DFT results

Task: estimate the r²SCAN+rVV10 result for CaGeF6 [No. 225].
Answer: rigidity modulus 27 GPa and E 73 GPa

Task: estimate the DFT (r2SCAN) result for the (20-1) face of Ba3SrAg4 [No. 6].
Answer: surface energy 0.46 J/m²

Q: What does DFT (r2SCAN) give for Hf4N3 [No. 160]?
A: The elongation of the equilibrium crystal shape is 1.11, the equilibrium crystal shape (ECS) flatness is 1, the largest {hkl} Wulff area fraction is 52.6 %, the area-weighted mean surface energy from the Wulff construction is 2.00 J/m², the formation energy E_f of 5 nm NPs is -1.428 eV/atom and the sphericity of the Wulff shape is 0.92.

Task: estimate the r²SCAN+rVV10 result for Gd2SiO5 [P21/c] (remark: the magnetic order is undecided).
Answer: magnetization M 0.00 μB per atom

Q: What does r²SCAN+U give for Lu24Cu7FeO48 [P-1] (remark: the magnetic order is undecided)?
A: The magnetization M is 0.04 μB per atom.

Task: estimate the DFT (r2SCAN) result for Mg3BN3 [P63/mmc].
Answer: r2SCAN electronic dielectric constant 3.84

Q: What does r²SCAN+rVV10 give for GeSe2 [Fdd2]?
A: The elongation of the equilibrium crystal shape is 1.35.

Task: estimate the DD-r²SCANH with spin-orbit coupling result for BaGe(PO4)2 [No. 147].
Answer: theoretical bandgap 8.81 eV

Task: estimate the DFT (r2SCAN) result for the (10-1) face of Ni2InGe [No. 11] (nonmagnetic calculation).
Answer: E_vac − EF 4.35 eV

Task: estimate the r²SCAN+rVV10 result for chalcopyrite MgGeAs2.
Answer: theoretical bandgap 1.22 eV

Q: What does r²SCAN, against HSE06's band edges give for Ga at an interstitial site in α-PbO2-type MgF2?
A: The EC − ED is 2.28 eV, the acceptor ionization energy is 9.13 eV and the trap depth of the deepest defect level, relative to the nearest band edge is 4.24 eV.

Task: estimate the r²SCAN+rVV10 result for the (11-20) face of LaBi3Te6 [No. 160].
Answer: surface energy 0.61 J/m²